Q: What does PBEsol give for A15 AuTi3 (remark: without LO-TO splitting)?
A: The highest optical phonon frequency at Γ is 318 cm⁻¹.

Task: estimate the PBE result for PtAgPb (Imma).
Answer: density of states within about 0.2 eV of the Fermi energy 0.635 states/eV per atom

Experimentally, NbC (Fm-3m) has a C44 of 150 GPa (rock salt, single crystal), a Poisson's ratio of 0.22 (cubic, 293 K) and a Debye temperature of 742 K (from elastic constants, per gram-atom of alloy).
Task: estimate the AM05 result for B1 niobium monocarbide.
Answer: elastic stiffness constant C44 176.7 GPa, Poisson's ratio (Voigt–Reuss–Hill average) 0.225, longitudinal sound velocity v_l (polycrystalline) 8.852 km/s, polycrystalline transverse sound velocity 5.273 km/s and Debye temperature Θ_D from the average sound velocity 780.9 K

Q: What does MACE-MPA-0 (machine-learned potential) give for MoRu2Ti (No. 123)?
A: The modulus of rigidity (Hill average) is 105.0 GPa, the VRH-averaged elastic modulus E is 277.7 GPa, the elastic stiffness constant C11 is 395.4 GPa, the elastic stiffness constant C12 is 146.0 GPa, the elastic stiffness constant C13 is 211.0 GPa and the elastic stiffness constant C33 is 438.1 GPa.